DFT results

Compound  Symmetry  System  Theory  Result
Sc<sub>8</sub>CTe<sub>3</sub>S<sub>3</sub>  R-3m  -  DFT-r2SCAN  plasma energy 2.37 eV; r.m.s. Fermi speed 3.29 ×10⁵ m/s; ρ<sub>0</sub> × λ 30.6 ×10⁻¹⁶ Ω m²; lowest plasma frequency ω<sub>p</sub> 1.44 eV; ω<sub>p</sub>,max 2.71 eV; figure of merit ρλ along the optimal transport axis 23.7 ×10⁻¹⁶ Ω m²
LaRhIrSb2  P4/nmm  -  DFT-r2SCAN  Ir–Sb nearest-neighbor distance 2.61 angstrom; Rh–Sb nearest-neighbor distance 2.66 angstrom; La–Rh nearest-neighbor distance 3.46 angstrom
SnSb<sub>3</sub>Te<sub>6</sub>  Cm  -  r2SCAN+rVV10  elastic modulus c<sub>11</sub> 37.1 GPa; elastic modulus c<sub>12</sub> 18.9 GPa; elastic modulus c<sub>13</sub> 21.7 GPa; elastic modulus c<sub>22</sub> 69.6 GPa; elastic modulus c<sub>23</sub> 26.2 GPa; elastic modulus c<sub>33</sub> 63.7 GPa
NaTe6  C2/c  -  r2SCAN+rVV10  Fermi-level density of states g(E<sub>F</sub>) in the presence of SOC 0.14 per eV per atom
C2H8CuMoN2O4  P21/c  -  r2SCAN+rVV10  2p orbital population per N atom (occupied states) 4.1; mean energy of the filled nitrogen 2p states measured from the valence band edge -5.81 eV; 1s orbital population per H atom (occupied states) 0.6; mean energy of the filled hydrogen 1s states measured from the valence band edge -6.24 eV; 3d orbital population per Cu atom (occupied states) 9.2; mean energy of the filled copper 3d states measured from the valence band edge -1.94 eV
lanthanum bismuth nitride La<sub>4</sub>Bi<sub>2</sub>N  I4/mmm  -  r2SCAN+rVV10  magnetization 0.11 T; spin polarization ratio at the Fermi level -17 %
intermetallic La<sub>6</sub>Co<sub>2</sub>Rh  P-31m  -  r2SCAN+rVV10  DOS at the Fermi level 1.02 per eV per atom
SrGeV2O8  P-3  -  DFT-r2SCAN  effective mass of conduction electrons within the a–b plane 3.6 m_e; electron mass parallel to the c-axis 5.3 m_e
magnesium titanium aluminum nitride MgTi<sub>4</sub>AlN<sub>2</sub>  P-6m2  -  DFT-r2SCAN  imaginary part of the dielectric constant due to interband transitions at 0.5 eV 57; imaginary part of the dielectric constant due to interband transitions at 0.75 eV 49; imaginary part of the dielectric constant due to interband transitions at 1 eV 41; imaginary part of the dielectric constant due to interband transitions at 1.25 eV 25; imaginary part of the dielectric constant due to interband transitions at 1.5 eV 19; imaginary part of the dielectric constant due to interband transitions at 2 eV 18
potassium silver magnesium chloride K<sub>2</sub>Ag<sub>2</sub>MgCl<sub>6</sub>  R-3m  -  r2SCAN+rVV10  calculated E<sub>g</sub>^dir 3.19 eV
ordered Ge<sub>0.5</sub>Si<sub>0.5</sub>  P-3m1  -  DFT-r2SCAN  EFG tensor eigenvalue V<sub>zz</sub> for Ge -0.132 ×10²¹ V/m²; germanium electric field gradient (EFG) asymmetry parameter 0.00; Ge quadrupolar coupling constant C<sub>Q</sub> (absolute value) 0.624 MHz; Ge NQR frequency ν<sub>NQR</sub> (highest line) 0.104 MHz; EFG tensor eigenvalue V<sub>zz</sub> for Si 0.84 ×10²¹ V/m²; silicon electric field gradient (EFG) asymmetry parameter 0.00
intermetallic Hf<sub>2</sub>MoSn  P4/mmm  Sn-119 Moessbauer spectrometry  DFT-r2SCAN  Sn Mössbauer isomer shift with respect to CaSnO<sub>3</sub> or SnO<sub>2</sub> 1.61 mm/s; Sn quadrupole splitting 0.20 mm/s; EFG tensor eigenvalue V<sub>zz</sub> for Sn -2.41 ×10²¹ V/m²; tin electric field gradient (EFG) asymmetry parameter 0.00
Ti<sub>2</sub>GeC  R-3m  -  DFT-r2SCAN  plasma energy 4.55 eV; r.m.s. Fermi speed 4.35 ×10⁵ m/s; ρ<sub>0</sub> × λ 11.7 ×10⁻¹⁶ Ω m²; lowest plasma frequency ω<sub>p</sub> 3.77 eV; ω<sub>p</sub>,max 4.89 eV; figure of merit ρλ along the optimal transport axis 10.4 ×10⁻¹⁶ Ω m²
rubidium lead nickel bromide Rb<sub>2</sub>PbNiBr<sub>6</sub>  Fm-3m  -  r2SCAN+U+rVV10  Ni–Br nearest-neighbor distance 2.55 angstrom; Pb–Br nearest-neighbor distance 2.93 angstrom; Rb–Br nearest-neighbor distance 3.87 angstrom
intermetallic LiCeCd<sub>6</sub>  P4/mmm  -  DFT-r2SCAN  EFG tensor eigenvalue V<sub>zz</sub> for Li 0.07 ×10²¹ V/m²; lithium electric field gradient (EFG) asymmetry parameter 0.00; Li quadrupolar coupling constant C<sub>Q</sub> (absolute value) 0.069 MHz; Li NQR frequency ν<sub>NQR</sub> (highest line) 0.034 MHz
hafnium rhodium germanide HfRh<sub>6</sub>Ge<sub>4</sub>  P-6m2  -  DFT-r2SCAN  EFG tensor eigenvalue V<sub>zz</sub> for Hf -10.4 ×10²¹ V/m²; hafnium electric field gradient (EFG) asymmetry parameter 0.00; Hf quadrupolar coupling constant C<sub>Q</sub> (absolute value) 846 MHz; Hf NQR frequency ν<sub>NQR</sub> (highest line) 181 MHz
rubidium calcium neptunium oxide Rb<sub>2</sub>Ca<sub>2</sub>NpO<sub>6</sub>  C2/m  -  r2SCAN shifted to the HSE06 gap  refractive index along c* at a wavelength of 589 nm 1.74; refractive index at 589 nm for light polarized along a 1.82; refractive index n<sub>b</sub> at 589 nm 1.83
C9H10F6O5  P21  -  r2SCAN+rVV10  hole mass 2° off [101] 6.4 m_e; effective hole mass parallel to b 12 m_e
intermetallic ZrTi<sub>6</sub>Pb<sub>4</sub>  R-3m  -  DFT-r2SCAN  Ti quadrupolar coupling constant C<sub>Q</sub> (absolute value) 21.1 MHz; Ti NQR frequency ν<sub>NQR</sub> (highest line) 4.52 MHz
HfZrNiSi2  C2/m  -  DFT-r2SCAN  color coordinate L* 75; a* coordinate in CIELAB color space 2; yellowness (b*) 5; CIELAB chroma 6
germanium  I4/mmm  -  DFT-HSE06  calculated E<sub>g</sub>^dir 0.65 eV; calculated band gap with SOC 0.09 eV; calculated minimum direct band gap with spin-orbit coupling 0.54 eV
potassium thallium gallium iodide K<sub>2</sub>TlGa<sub>3</sub>I<sub>6</sub>  C2/m  -  r2SCAN+rVV10  mean Bader effective charge Q<sub>B</sub> of K 0.82 e; mean Bader effective charge Q<sub>B</sub> of Tl 0.57 e; mean Bader effective charge Q<sub>B</sub> of Ga 0.57 e; mean Bader effective charge Q<sub>B</sub> of I -0.65 e
Ca<sub>3</sub>In<sub>2</sub>Si<sub>3</sub>O<sub>12</sub>  Ia-3d  -  DFT-r2SCAN  2p orbital population per O atom (occupied states) 5.2; mean energy of the filled oxygen 2p states measured from the valence band edge -2.03 eV
Y2NiPd3Ge4  P-4m2  -  DFT-r2SCAN  Y-4d N(E<sub>F</sub>) per eV per Y atom 0.76; Ni-3d N(E<sub>F</sub>) per eV per Ni atom 0.93; Pd-4d N(E<sub>F</sub>) per eV per Pd atom 0.27; Ge-4s N(E<sub>F</sub>) per eV per Ge atom 0.063; Ge-4p N(E<sub>F</sub>) per eV per Ge atom 0.41
vacancy-ordered double perovskite potassium hexabromopalladate(IV)  -  -  r2SCAN+rVV10  calculated band gap E<sub>g</sub> 0.49 eV
SnGeTe<sub>3</sub>  P-31m  -  r2SCAN+rVV10  5s orbital population per Te atom (occupied states) 1.8; mean energy of the filled tellurium 5s states measured from the Fermi level -11.14 eV; 5p orbital population per Te atom (occupied states) 4.2; mean energy of the filled tellurium 5p states measured from the Fermi level -2.68 eV
intermetallic Y<sub>3</sub>Cu<sub>2</sub>Ag<sub>3</sub>  P-62m  -  DFT-r2SCAN  imaginary part of the dielectric constant due to interband transitions at 3 eV 7.8; imaginary part of the dielectric constant due to interband transitions at 5 eV 5.1
Cs<sub>2</sub>NpO<sub>2</sub>(SO<sub>4</sub>)<sub>2</sub>  P2<sub>1</sub>/c  -  r2SCAN+U  volume 18.2 A^3/atom
intermetallic Ta<sub>3</sub>Fe<sub>2</sub>  P4/mmm  -  DFT-r2SCAN  plasma energy 4.26 eV; r.m.s. Fermi speed 4.12 ×10⁵ m/s; ρ<sub>0</sub> × λ 11.9 ×10⁻¹⁶ Ω m²; lowest plasma frequency ω<sub>p</sub> 2.78 eV; ω<sub>p</sub>,max 4.83 eV; figure of merit ρλ along the optimal transport axis 9.34 ×10⁻¹⁶ Ω m²
sodium scandium molybdenum oxide Na<sub>2</sub>ScMoO<sub>4</sub>  P2/m  -  r2SCAN+U shifted to the HSE06 gap  static index of refraction (electronic only) 2.03; high-frequency dielectric constant 4.11; optical constant n at 589 nm 2.09; birefringence in the long-wavelength limit 0.164; 589 nm birefringence 0.198; reciprocal dispersive power 20
cesium cerium palladium chloride CsCePdCl<sub>6</sub>  C2  -  r2SCAN+U  energy above the hull (EAH) 59 meV/atom; crystal density 3.20 g/cc
bismuth plutonium oxide BiPuO<sub>4</sub>  I4<sub>1</sub>/amd  -  r2SCAN+U  calculated band gap E<sub>g</sub> 0.00 eV